* YCuSeS (P3m1, #156): DFT (r2SCAN) rms displacement along one axis at 0 K (Y) 0.041 Å, rms displacement along one axis at 0 K (Cu) 0.053 Å, rms displacement along one axis at 0 K (Se) 0.041 Å, rms displacement along one axis at 0 K (S) 0.051 Å